Calculated properties

When adsorbed SiH3SiH2SiH2 on the Ni-terminated δ-phase Ni2Si(100) slab (lattice parameters b < a < c) with a preadsorbed Si coverage of 13.4 nm⁻² (A = 1.05 nm²) is calculated with rev-vdW-DF2 (remark: the surface itself rearranges), the shortest bond from adsorbate Si to surface Si is 2.35 Å, the longest Si-H bond length within the adsorbate is 1.50 Å and the longest Si-Si bond length within the adsorbate is 2.36 Å.